C5H9NO2PbS (space group P2_1) | r2SCAN+rVV10 | gap slope with pressure -37.3 meV/GPa | calculated gap slope with log volume 0.77 eV | calculated least direct gap slope with log volume -0.36 eV | hydrostatic bulk modulus 20.6 GPa
Cu6GaO8Cl (space group Fm-3m) | r²SCAN | gap slope with pressure -1.0 meV/GPa | calculated gap slope with log volume 0.17 eV | calculated least direct gap slope with log volume 0.62 eV | log moment slope with log volume 0.35 | hydrostatic bulk modulus 170 GPa
InAl3Te4 (space group P63mc) | r2SCAN+rVV10 | gap slope with pressure -189 meV/GPa | calculated gap slope with log volume 4.15 eV | calculated least direct gap slope with log volume -0.10 eV | hydrostatic bulk modulus 21.9 GPa
berlinite (AlPO4) (space group P3121) | r²SCAN | gap slope with pressure 102 meV/GPa | calculated gap slope with log volume -3.34 eV | calculated least direct gap slope with log volume -3.03 eV | hydrostatic bulk modulus 32.8 GPa [measured: bulk modulus = 36 GPa (berlinite, single crystal, isothermal, pressure derivative assumed 4, static compression)]